Mn3Ni7 in C2/m, No. 12
functional: MACE-MPA-0 (machine-learned potential)
remark: not the ground state
G_H: 86.77 GPa
VRH Young's modulus: 222.3 GPa
Poisson's ratio ν_H in the Hill approximation: 0.281
polycrystalline longitudinal sound velocity: 5.883 km/s
polycrystalline transverse sound velocity: 3.248 km/s
Θ_D (elastic): 475.7 K

AgGd2Zn in P4/mmm, No. 123, -2% biaxial strain in the (001) plane
functional: PBEsol+U
magnetic moment: 3.74 μB/atom

AuIn2Pd6 in C2/m, No. 12
functional: PBEsol
lattice parameter a: 7.528 Å
b: 4.626 Å
unit cell dimension c: 8.249 Å
mass per unit volume: 12.37 g/cc
mean nearest-neighbor separation: 2.706 Å
∠(a, c) of the conventional cell: 95.54 degrees

Ga2TaZn in P4/mmm, No. 123
functional: r²SCAN
remark: doubtful
mean Fermi speed: 6.378 10⁵ m/s

Bi3S4 in R-3m, No. 166, +1.6% biaxial strain in the (0001) plane
functional: HSE06+D3(BJ)
computed VBM–CBM gap: 0.00 eV

CdPbSn2Te4 in I4/mmm, No. 139
functional: AM05
formation energy per atom: -0.31 eV per atom

C6HfSi2Zr3 in P3m1, No. 156
functional: r²SCAN
V/N: 14.3 A^3/atom

C9H8BrNO2 in P-1, No. 2, at 2 GPa
functional: HSE06+D3
remark: doubtful
effective mass of electrons: 4.42 mₑ

Br4Cl2Cs2Ir in I4/mmm, No. 139
functional: r²SCAN+SOC
remark: doubtful
electronic density of states near the Fermi level (within about 0.2 eV): 0.585 states/eV per atom
largest atomic spin magnetic moment: 0.011 μ_B

Cd2Hg2SeTe3 in P3m1, No. 156
functional: HSE06
computed VBM–CBM gap: 0.22 eV

LiTe2Yb in Fd-3m, No. 227
functional: PBEsol
harmonic mean of the directional hole effective masses: 0.326 mₑ
G_H: 24.45 GPa
VRH Young's modulus: 60.39 GPa
energy relative to the ordered R-3m structure: 0.019 meV/atom
Poisson's ratio ν_H in the Hill approximation: 0.235
polycrystalline longitudinal sound velocity: 3.228 km/s

chalcopyrite silver gallium selenide, +1.5% shear strain between [110] and [001]
functional: r²SCAN
effective mass of electrons: 0.10 mₑ

C10H6Te2 in P-1, No. 2, -2.4% biaxial strain in the (001) plane
functional: r²SCAN+D3(BJ)
computed minimum direct band gap: 2.126 eV

AuNi7Sn8 in P-3m1, No. 164
functional: PBEsol
V/N: 17.4 A^3/atom

B2 AlIr in Pm-3m, No. 221, +0.75% biaxial strain in the (111) plane
functional: HSE06
V/N: 13.5 A^3/atom

Cu2MnS3SeSi in Cm, No. 8
functional: PBEsol
computed VBM–CBM gap: 0.30 eV